Crystal, Case, Functional, Remark, Rh-C bond length in the transition state (breaking bond) [Å], C-O bond length in the transition state (forming bond) [Å], Magnitude of the TS imaginary frequency with the slab atoms held fixed [cm-1], net atomic Bader charges summed over the adsorbate in the transition state [e], E_ZPE(TS) − E_ZPE(IS) [eV]
reaction Rh(EtCp)(chd)* + O* → Rh(EtCp)* + cyclo[CH(O)CHCH2CH2CHCH]* on Rh(211) precovered with 7.9 O per nm², "1.78 nm² cell, chd: 1,3-cyclohexadiene", rev-vdW-DF2, "the barrier may be too high, as the path starts above the reactants' lowest state; the layer rearranges into a higher form than its reference, and a lower one may exist; the barrier may be too low, as DFT didn't follow the whole path; DFT didn't follow the whole path", 2.08, 2.13, 174, -0.20, -0.10